Relaxed structures from a DFT study of the gas-phase ligand exchange AlF3 + In(CH3)3 → Al(CH3)F2 + In(CH3)2F

They can include metastable forms and fragments. Learned potentials proposed many of the starting structures.

A free molecule (2 C, 1 F, 6 H and 1 In atoms, singlet), relaxed in ωB97X-D3(BJ):
10
pbc="F F F"
In -0.01 -0.023 -0.386
C 0.632 1.928 0.141
H -0.111 2.656 -0.218
H 1.583 2.138 -0.371
H 0.766 2.056 1.224
C -0.612 -1.896 0.405
H -1.632 -2.118 0.057
H -0.592 -1.923 1.503
H 0.055 -2.678 0.011
F -0.078 -0.139 -2.365

The products' complex (1 Al, 3 C, 3 F, 9 H and 1 In atoms, singlet), relaxed in ωB97X-D3(BJ):
17
pbc="F F F"
Al 1.343 -0.446 -0.826
F 1.575 -2.099 -0.898
F -0.354 -0.17 -1.259
F 0.984 -0.076 0.87
In -1.241 -0.117 0.784
C 2.587 0.777 -1.662
H 3.601 0.666 -1.244
H 2.286 1.829 -1.522
H 2.662 0.597 -2.747
C -1.578 -2.171 1.085
H -1.595 -2.417 2.157
H -0.751 -2.711 0.601
H -2.53 -2.484 0.634
C -1.698 1.929 0.987
H -0.894 2.417 1.558
H -2.656 2.097 1.498
H -1.739 2.38 -0.015

An intermediate (1 Al, 3 C, 3 F, 9 H and 1 In atoms, singlet), relaxed in ωB97X-D3(BJ):
17
pbc="F F F"
Al 0.206 0.37 2.046
F -0.881 0.766 3.236
F 1.742 -0.086 2.501
F 0.356 1.682 0.898
In 0.122 0.329 -0.853
C -0.636 -1.149 0.978
H -0.506 -1.757 1.896
H -1.723 -1.062 0.832
H -0.23 -1.842 0.217
C 2.14 -0.193 -1.185
H 2.215 -1.162 -1.7
H 2.636 -0.265 -0.206
H 2.65 0.568 -1.794
C -1.766 0.878 -1.621
H -2.336 -0.019 -1.906
H -2.318 1.414 -0.836
H -1.672 1.529 -2.503
